First-principles data

Within r²SCAN, Ca2TiIr3 in P63/mmc is found to have a real part of the dielectric function at 633 nm of 0.72 and an Im(ε) at 633 nm of 26. Within r²SCAN, Ca3Ni7Ga2 in R-3m is found to have a real part of the dielectric function at 633 nm of -8.6 and an Im(ε) at 633 nm of 15. Nb6PtAu in Pm-3 was studied in r²SCAN, where its real part of the dielectric function at 633 nm equals -6.1 and its Im(ε) at 633 nm equals 32. Ba2Pd6GeBi in C2/m was studied in r²SCAN, where its real part of the dielectric function at 633 nm equals 2.1 and its Im(ε) at 633 nm equals 18. Mo4GaGeC2 in P-6m2 was studied in r²SCAN, where its real part of the dielectric function at 633 nm equals -3.8 and its Im(ε) at 633 nm equals 20. Within r²SCAN, Sc3Cu in Immm is found to have a real part of the dielectric function at 633 nm of -0.68 and an Im(ε) at 633 nm of 13. BaIrAl2 in Cmcm was studied in r²SCAN, where its real part of the dielectric function at 633 nm equals -3.1 and its Im(ε) at 633 nm equals 6.8. Within r²SCAN, HfTi in Cmcm is found to have a real part of the dielectric function at 633 nm of -3.2 and an Im(ε) at 633 nm of 29. Within r²SCAN, YRhPtIn in F-43m is found to have a real part of the dielectric function at 633 nm of -2.3 and an Im(ε) at 633 nm of 10. Within r²SCAN, SrPdAl5 in P4/mmm is found to have a real part of the dielectric function at 633 nm of -3.7 and an Im(ε) at 633 nm of 31. LaRuZn11 in C2/m was studied in r²SCAN, where its real part of the dielectric function at 633 nm equals -2.2 and its Im(ε) at 633 nm equals 23. Ba5La3Se8 in R-3m was studied in r²SCAN+rVV10, where its real part of the dielectric function at 633 nm equals 1.9 and its Im(ε) at 633 nm equals 1.1. PdCuAg4 in C2/m was studied in r²SCAN, where its real part of the dielectric function at 633 nm equals -9.0 and its Im(ε) at 633 nm equals 8.9. AuZn8 in I4/mmm was studied in r²SCAN, where its real part of the dielectric function at 633 nm equals -35 and its Im(ε) at 633 nm equals 12. Within r²SCAN, Zr4RhZn3 in P4/mmm is found to have a real part of the dielectric function at 633 nm of -1.4 and an Im(ε) at 633 nm of 24. TaNiPd2 in I4/mmm was studied in r²SCAN, where its real part of the dielectric function at 633 nm equals 19 and its Im(ε) at 633 nm equals 30. La2Ir4Ga3Ge in P-4m2 was studied in r²SCAN, where its real part of the dielectric function at 633 nm equals -1.9 and its Im(ε) at 633 nm equals 21. Within r²SCAN, Sc3PdGa5 in P-62m is found to have a real part of the dielectric function at 633 nm of 9.1 and an Im(ε) at 633 nm of 30. Within r²SCAN, ScMg2Pd2Zn2 in C2/m is found to have a real part of the dielectric function at 633 nm of -14 and an Im(ε) at 633 nm of 20. YbNiGe in Pnma was studied in r²SCAN, where its real part of the dielectric function at 633 nm equals 0.89 and its Im(ε) at 633 nm equals 16. CaZnIn3 in I4mm was studied in r²SCAN, where its real part of the dielectric function at 633 nm equals -2.8 and its Im(ε) at 633 nm equals 31. CrB-type TaB was studied in r²SCAN, where its real part of the dielectric function at 633 nm equals -0.60 and its Im(ε) at 633 nm equals 22. Within r²SCAN, Co3ZnAl2 in P4/mmm is found to have a real part of the dielectric function at 633 nm of -0.32 and an Im(ε) at 633 nm of 17. Pt3B2 in R-3c was studied in r²SCAN, where its real part of the dielectric function at 633 nm equals 8.8 and its Im(ε) at 633 nm equals 18.